Calculated properties

Task: estimate the r2SCAN+rVV10 result for CsNa5Bi2 (P3m1).
Answer: mass density 3.79 g/cc, energy above the convex hull of competing phases 33 meV atom⁻¹, cohesive energy per atom 1.91 eV per atom and D(EF) 0.01 per eV per atom

Task: estimate the r2SCAN+rVV10 result for Hg2CdTeSe2 (Cmc2_1, no. 36).
Answer: calculated VBM–CBM gap 0.00 eV

Q: What does r2SCAN+U+rVV10 give for beta-BiFeO3 (Pnma, no. 62)?
A: The shear modulus of elasticity is 77 GPa and the modulus of elasticity is 204 GPa.

Task: estimate the r2SCAN+rVV10 result for Zr3S (P4_2/n, no. 86).
Answer: B0 129 GPa

Task: estimate the evGW0 result for InVO4 (Cmcm, no. 63).
Answer: calculated VBM–CBM gap 5.82 eV

Q: What does r2SCAN+DMFT at 600 K with a fixed double counting give for half-Heusler MnNiAs (double counting: fixed, kelvin: 600)?
A: The magnetic-ion PDOS normalized to the total DOS at the poorer DMFT gap edge (0 when the gap is absent or determined by a wide band) is 0.00 %.

Q: What does hybrid DFT (HSE06) give for Ba5CaIr4O18 (P1, no. 1)?
A: The calculated VBM–CBM gap is 2.17 eV.

Q: What does DFT (PBEsol) give for Rb3PdNb4(PO4)8 (P1, no. 1) (remark: the magnetic order is undecided)?
A: The maximum local magnetic moment is 0.66 μB, the magnetization is 0.02 T and the magnetic energy difference ΔE = E_other − EFM (lowest-energy other order) is 0.0 meV per magnetic atom.

Q: What does hybrid DFT (HSE06) give for Na2CdCl4 (Pbam)?
A: The calculated VBM–CBM gap is 5.12 eV.

Task: estimate the DFT (r2SCAN) result for half-Heusler TiCoSb (F-43m, no. 216).
Answer: formation energy -0.65 eV per atom

Task: estimate the DFT (r2SCAN) result for La2Ti3O9 (C2/m, no. 12).
Answer: formation energy -3.54 eV per atom

Q: What does DFT (r2SCAN) give for the (001) surface of Ce2NiGa12 (P4/nbm)?
A: The hydrogen adsorption energy calculated with the r²SCAN functional is -0.47 eV, the nitrogen adsorption energy calculated with the r²SCAN functional is -0.43 eV and the r2SCAN adsorption energy of H relative to that of N is -0.04 eV.

Q: What does DFT (r2SCAN) give for the (121) surface of TbAl4 (Imma)?
A: The vacuum work function is 4.06 eV.

Q: What does DFT (r2SCAN) give for the ScFeGe(0001) surface (P-62m, no. 189) (slab: large)?
A: The hydrogen adsorption energy calculated with the r²SCAN functional is -1.33 eV.

Q: What does r2SCAN+rVV10 give for Ag2BiCuSe4 (I-42m, no. 121)?
A: The total magnetic moment per atom is 0.00 μB per atom.

Q: What does DFT (r2SCAN) give for beta-CsBiS2 (P2_1/c, no. 14)?
A: The volume is 34.7 Å³/atom.

Task: estimate the hybrid DFT (HSE06) result for CdBe4Te5 (I-4m2, no. 119).
Answer: calculated minimum direct band gap 2.52 eV and calculated band gap including spin-orbit coupling 2.25 eV

Task: estimate the r2SCAN (on a learned potential's structures, which DFT didn't relax again where its forces were small, with any size correction from that potential's own relaxations) result for BaCa2V2O8 (R-3) (ion: H, by: interstitial, directions: 3).
Answer: 3D percolation barrier for interstitial H migration 0.516 eV

Task: estimate the DFT (r2SCAN) result for AlB2-type YbB2 (remark: the magnetic order is undecided).
Answer: maximum local magnetic moment 0.39 μB, magnetization 0.00 T, magnitude of the spin polarization at the Fermi level 0.00 % and magnetic energy difference ΔE = E_other − EFM (lowest-energy other order) -1 meV per magnetic atom

Task: estimate the DFT (r2SCAN) result for K3AuTe (Cmcm, no. 63).
Answer: formation energy -0.82 eV per atom

Task: estimate the DFT (r2SCAN) result for Sr2SiS4 (P2_1/m, no. 11).
Answer: formation energy -1.82 eV per atom

Q: What does DFT (r2SCAN) give for the Ti8Hg4CN3(0001) surface (P-3m1, no. 164)?
A: The surface formation energy is 1.76 J m-2.

Q: What does hybrid DFT (HSE06) give for Ba(OH)2·3H2O (Pnma)?
A: The calculated minimum direct band gap is 6.62 eV.

Task: estimate the the study of adsorption in HSE06 (starting from r2SCAN+rVV10's structures) result for the CdZnTe2(102) surface (I-42d, no. 122).
Answer: O adsorption energy (HSE06) 2.10 eV, S adsorption energy (HSE06) 0.79 eV and oxygen adsorption energy minus sulfur adsorption energy with the HSE06 hybrid functional 1.31 eV

Q: What does r2SCAN+D4 give for Y2Bi2As2Se3 (P-3m1, no. 164)?
A: The total magnetic moment per atom is 0.00 μB per atom.

Task: estimate the r2SCANh result for Mg3In2Se6 (R-3m, no. 166).
Answer: formation energy -1.15 eV per atom

Task: estimate the r2SCAN+rVV10 result for Zn2Sn2Sb3As (C2).
Answer: mass density 5.69 g/cc, energy above the convex hull of competing phases 11 meV atom⁻¹ and cohesive energy per atom 2.81 eV per atom

Task: estimate the DFT (r2SCAN) result for YCu2 (Imma).
Answer: average vacancy-set energy 1.43 eV

Task: estimate the DFT (r2SCAN) result for neutral V_N in Zr2GeN (P6_3/mmc, no. 194) (N-rich limit).
Answer: defect formation enthalpy ΔHf 4.04 eV

Q: What does an optimally tuned hybrid (PBE-based) give for HoP5 (P2_1/m, no. 11) (remark: 4f levels left out)?
A: The calculated direct–fundamental bandgap difference (optimally tuned hybrid functional) is 0.67 eV, the tuned short-range Fock exchange fraction α is 18.1 % and the WF spread Ω for the orbital used to tune the hybrid is 2.33 Å².

Q: What does DFT (r2SCAN) give for neutral V_O in ScNb2O6 (P2_1/c, no. 14) (O-rich limit)?
A: The defect formation enthalpy ΔHf is 5.60 eV.

Task: estimate the DFT (r2SCAN) result for Cs2LiTbCl6 (Fm-3m) (remark: 4f moments left out).
Answer: total magnetic moment per atom 0.00 μB per atom